Calculated properties

1. TaIrSi (Pnma): DFT-r2SCAN modulus of rigidity (G) 140 GPa, Young's modulus 359 GPa
2. La4TeS3 (R-3m): DFT-r2SCAN modulus of rigidity (G) 39 GPa, Young's modulus 99 GPa
3. Ti2Ni3Zn (P-3m1): DFT-r2SCAN modulus of rigidity (G) 56 GPa, Young's modulus 152 GPa
4. SiSe (P21/c): DFT-r2SCAN modulus of rigidity (G) 15 GPa, Young's modulus 35 GPa
5. La4Ni3Ir (Pmm2): DFT-r2SCAN modulus of rigidity (G) 15 GPa, Young's modulus 42 GPa
6. La12Ni23Rh36Ga (P-6m2): DFT-r2SCAN modulus of rigidity (G) 72 GPa, Young's modulus 190 GPa
7. AlTiN2 (R-3m): DFT-r2SCAN modulus of rigidity (G) 209 GPa, Young's modulus 502 GPa [measured: Ti0.5Al0.5N (alloy): Young's modulus 450 GPa (film, approximate, sputtered coating, residual stress -1.5 GPa)]
8. La2Te2S (Pnma): r²SCAN+rVV10 modulus of rigidity (G) 23 GPa, Young's modulus 60 GPa
9. Eu2MnSi2O7 (P-421m): DFT-r2SCAN modulus of rigidity (G) 36 GPa, Young's modulus 95 GPa
10. SnIrS (P21/c): DFT-r2SCAN modulus of rigidity (G) 89 GPa, Young's modulus 221 GPa
11. Heusler MgPd2Sb: DFT-r2SCAN modulus of rigidity (G) 31 GPa, Young's modulus 85 GPa
12. EuGaSi (P-6m2): DFT-r2SCAN modulus of rigidity (G) 53 GPa, Young's modulus 125 GPa
13. CsLaP2S6 (P21/c): DFT-r2SCAN modulus of rigidity (G) 11 GPa, Young's modulus 28 GPa
14. NaPt3Ga2 (P6/mmm): DFT-r2SCAN modulus of rigidity (G) 63 GPa, Young's modulus 163 GPa
15. Li2AgGa2 (R-3m): DFT-r2SCAN modulus of rigidity (G) 32 GPa, Young's modulus 80 GPa
16. In2V2O7 (C2/m): r²SCAN+rVV10 modulus of rigidity (G) 49 GPa, Young's modulus 132 GPa
17. BiSc3S6 (C2/c): r²SCAN+D4 modulus of rigidity (G) 35 GPa, Young's modulus 88 GPa
18. ThAl4Si2 (Cmmm): r²SCAN+rVV10 modulus of rigidity (G) 40 GPa, Young's modulus 107 GPa
19. Ba5Sb4 (Cmce): r²SCAN+rVV10 modulus of rigidity (G) 16 GPa, Young's modulus 40 GPa
20. TiCrB4 (P6/mmm): DFT-r2SCAN modulus of rigidity (G) 221 GPa, Young's modulus 511 GPa
21. AgAlTeS (Cc): r²SCAN+rVV10 modulus of rigidity (G) 18 GPa, Young's modulus 49 GPa
22. Ba4Mo3O10 (P21): DFT-r2SCAN modulus of rigidity (G) 45 GPa, Young's modulus 118 GPa
23. In31RuTe16Se32 (Cm): r²SCAN+rVV10 modulus of rigidity (G) 11 GPa, Young's modulus 28 GPa
24. Ag2Cr2O7 (P-1): DFT-r2SCAN modulus of rigidity (G) 14 GPa, Young's modulus 39 GPa
25. Zr2Co2Zn (Immm): DFT-r2SCAN modulus of rigidity (G) 49 GPa, Young's modulus 132 GPa
26. Na3Pt4Ge4 (I-43m): DFT-r2SCAN modulus of rigidity (G) 30 GPa, Young's modulus 82 GPa
27. ZrTi4N (C2/c): DFT-r2SCAN modulus of rigidity (G) 67 GPa, Young's modulus 173 GPa
28. Sr3Si2As4 (C2/c): DFT-r2SCAN modulus of rigidity (G) 32 GPa, Young's modulus 78 GPa
29. LiGaGe2Se6 (Cc): DFT-r2SCAN modulus of rigidity (G) 13 GPa, Young's modulus 34 GPa
30. Tm4Ge3Si (Pmm2): DFT-r2SCAN modulus of rigidity (G) 65 GPa, Young's modulus 159 GPa
31. ZnS2O6F2 (P-3): DFT-r2SCAN modulus of rigidity (G) 14 GPa, Young's modulus 31 GPa
32. Ba7Hg31 (P-6m2): DFT-r2SCAN modulus of rigidity (G) 9 GPa, Young's modulus 24 GPa